First-principles data

- In2Ga2PSbAsN (Pm): DFT-HSE06 formation energy from the elements -0.1 eV per atom
- Cd3HgSTe3 (P3m1): SOGGA11 formation energy from the elements -0.4 eV per atom
- Mg2Sn4Se5Te (P3m1): DFT-HSE06 (remark: doubtful: it includes the strain energy of another functional's geometry) formation energy from the elements -0.6 eV per atom
- Ca2CdTeO6 (R3): DFT-HSE06 (remark: doubtful: it includes the strain energy of another functional's geometry) formation energy from the elements -2.0 eV per atom
- Sr2PtZn (R3m): optB86b-vdW formation energy from the elements -0.6 eV per atom
- SnSi2 (C2/m): DFT (LDA) (remark: doubtful: it includes the strain energy of another functional's geometry) formation energy from the elements 0.1 eV per atom
- half-Heusler HfPtGe (F-43m): PET-MAD-S 1.6 (machine-learned potential) formation energy from the elements -1.1 eV per atom
- NaAgYInI6 (R3): PET-OMat-S (machine-learned potential) formation energy from the elements -1.1 eV per atom
- LaLuS2 (P4/mmm): DFT-r2SCAN formation energy from the elements -2.2 eV per atom
- Ta3Ti2CN4 (P-6m2): DFT-HSE06 (remark: doubtful: it includes the strain energy of another functional's geometry) formation energy from the elements -1.1 eV per atom
- Li2SiTeO6 (R3): r2SCAN+rVV10 formation energy from the elements -2.1 eV per atom
- In3Ga2As5 (R3m): optB88-vdW (remark: doubtful: it includes the strain energy of another functional's geometry) formation energy from the elements -0.2 eV per atom
- AgGaSn (Fmmm): DFT-r2SCAN formation energy from the elements 0.2 eV per atom
- Ti2WMoS2Se6 (Pmm2): rVV10 formation energy from the elements -0.8 eV per atom
- Pt2SiGe3 (P3m1): MS0 formation energy from the elements -0.1 eV per atom
- Tl2InH3F6 (C2/m): DFT (LDA) (remark: doubtful: it includes the strain energy of another functional's geometry) formation energy from the elements -1.8 eV per atom